DFT (PBE) run on ordered Sc0.75Al0.25N [Cmmm, orthorhombic], substitutional O impurity at the N site (ON) (next to 1 Al and 5 Sc), 1 in every 16 substituted (remark: doubtful: it includes the strain energy of another functional's geometry) finished: substitution energy = -2.9 eV
r2SCAN meta-GGA run on Cu4KS3 [P4/mmm, tetragonal], substitutional C impurity at the S site (CS) (4-fold site), 1 in every 12 substituted finished: substitution energy = 4.2 eV
DFT (PBE) run on ordered CoGe0.25Si0.75 [R3, rhombohedral], substitutional As impurity at the Ge site (AsGe), 1 in every 4 substituted (remark: doubtful: it includes the strain energy of another functional's geometry) finished: substitution energy = 0.5 eV
r2SCAN meta-GGA run on Sn3S2Se4 [P-3m1], I substituting for Se (site 1 of 2), 1 in 16 (remark: doubtful: it includes the strain energy of another functional's geometry) finished: substitution energy = 0.2 eV
MACE-MPA-0 (machine-learned potential) run on delta-HfN, substitutional B impurity at the N site (BN), 1 in every 16 substituted finished: substitution energy = 1.5 eV
r2SCAN meta-GGA run on ullmannite-type PdSbS [P213], Pb substituting for Sb, 1 in 8 finished: substitution energy = 0.1 eV
r²SCAN+D3(BJ) run on ordered Ge0.25Si0.75O2 [C2, monoclinic], substitutional Ga impurity at the Si site (GaSi) (site 1 of 2), 1 in every 12 substituted (remark: doubtful: it includes the strain energy of another functional's geometry) finished: substitution energy = 6.3 eV
PET-OMat-S+D3(BJ) (machine-learned potential) run on RbAu [Pm-3m], Hg substituting for Au, 1 in 16 finished: substitution energy = -0.1 eV
DFT (PBEsol) run on rhombohedral perovskite CsGeBr3, substitutional Bi impurity at the Ge site (BiGe), 1 in every 7 substituted finished: substitution energy = 0.8 eV
DFT (PBE) run on CoNiAl2 [P4/mmm], Zn substituting for Co, 1 in 8 (remark: doubtful: it includes the strain energy of another functional's geometry) finished: substitution energy = 1.2 eV
PET-OMAD-S (machine-learned potential) run on AlInPSb [R3m, rhombohedral], substitutional S impurity at the Sb site (SSb), 1 in every 7 substituted finished: substitution energy = -1.5 eV
PBEsol+D3(BJ) run on 4H-SnS2 [P6_3mc, hexagonal], substitutional Br impurity at the S site (BrS) (site 1 of 2), 1 in every 16 substituted (remark: doubtful: it includes the strain energy of another functional's geometry) finished: substitution energy = 0.0 eV
PET-OMat-S+D3(BJ) (machine-learned potential) run on Hf4S7Se [P3m1], P substituting for S (site 2 of 3), 1 in 21 finished: substitution energy = 2.5 eV
PBE+D3(BJ) run on 1T-HfS2 [P-3m1, trigonal], substitutional N impurity at the S site (NS), doped at 1 in 18, biaxially strained by +1.6% in the (0001) plane finished: substitution energy = 1.6 eV
PET-OMat-S (machine-learned potential) run on ordered Ge0.5Si0.5O2 [Cmmm, orthorhombic], substitutional Bi impurity at the Si site (BiSi), 1 in every 4 substituted finished: substitution energy = 7.6 eV
DFT (PBE) run on GeSi2C2Sn [P3m1], Sb substituting for Ge, 1 in 9 finished: substitution energy = 1.5 eV